Computed values

At the GLLB-SC level, Na4 O3 Sn1 (Cc) (-0.8% biaxial strain in the (100) plane) shows a CBM effective mass of 1.41 m_e.

According to PET-MAD-S 1.6 (machine-learned potential), Cs4 S4 Sn1 (P-43m) (+1.5% uniaxial strain along [110], other dimensions held) has a strain energy of 0.601 meV/atom and an axial stress under uniaxial loading (tensile positive) of 0.355 GPa.

At the EAM (force field) level, Fe2 Ni9 Pt1 (P4/mmm) shows an atomic volume of 11 Å³ per atom.

According to PET-OMAD-S+D3(BJ) (machine-learned potential), ordered AlAs<sub>0.5</sub>Sb<sub>0.5</sub> (P3m1) (-1% uniaxial strain along [1-100]) has an atomic volume of 25 Å³ per atom.

At the PBE level, Al2 N3 Sc1 (Cm) (+1.2% uniaxial strain along [100]) shows an a of 11.90 Å, a unit-cell edge length b of 3.250 Å, a c of 7.635 Å, a crystal density of 3.262 g/cm^3, a mean nearest-neighbour (NN) spacing of 1.934 Å and a minimum first-shell coordination distance d<sub>min</sub> of Sc of 2.027 Å.

At the r²SCAN+D3(BJ) level, Mg3S2Se (I-4m2) (remark: doubtful: it includes the strain energy of another functional's geometry) shows a heat of formation of -1.6 eV/atom.

According to r²SCAN+D3(BJ)-ATM, B5 N8 Sc3 (P3m1) has a heat of formation of -0.5 eV/atom.

At the LDA level, an atomically thin sheet of Pb1 Se1 (+0.5% uniaxial strain in its plane, at right angles to a shortest lattice vector) shows a CBM effective mass of 0.11 m_e.

According to PBEsol, Fe1 O6 Ru1 Sr2 (P4/mmm) (remark: doubtful) has a magnetization M of 0.5 μB/atom.

According to PBE, SrCaAl2O6 (P4/mmm) (on the lattice of SrCaFe2O6) has a mean nearest-neighbour (NN) spacing of 2.061 Å and an average Al-site bond length (6 nearest neighbors) of 1.905 Å.

At the r²SCAN level, Ba2 O6 Sn1 Zr1 (P4/mmm) shows a CBM effective mass of 0.33 m_e.

At the r²SCAN level, Cu2 F7 Mn1 Ni1 (Imma) shows a magnetization M of 0.7 μB/atom.

At the vdW-DF2 level, Hf2 Se3 Te3 Zr1 (Cm) (+1% uniaxial strain along [010]) shows an electronic density of states near the Fermi level (within about 0.2 eV) of 0.164 states/eV per atom.

At the Stillinger-Weber (force field) level, HgCdSTe (R3m) (remark: without LO-TO splitting) shows an ω<sub>max</sub>(Γ) of 328 cm-1.

According to PET-OMat-S (machine-learned potential), C1 In2 N1 (R-3m) (remark: without LO-TO splitting) has an ω<sub>max</sub>(Γ) of 476 cm-1.

At the PET-OMat-S (machine-learned potential) level, HgZn5S6 (P3m1) shows a min. optical phonon freq. at Γ (imag. as negative) of 28.21 cm-1.